DFT results

DD-r2SCANH with spin-orbit coupling predicts that HgGeF6 [P42/m] has an excess of the least direct gap over the band gap by DD-r2SCANH of 0.08 eV.
r2SCAN predicts that TiMgN2 [I-42d, #122] has a density of 3.33 g/cm³, an energy above competing phases of 123 meV/atom and a cohesive energy of 5.44 eV/atom.